Calculated properties

Na6ZnGe2 (C2/m)
functional: PET-OMAD-S (machine-learned potential)
K$_0$: 19 GPa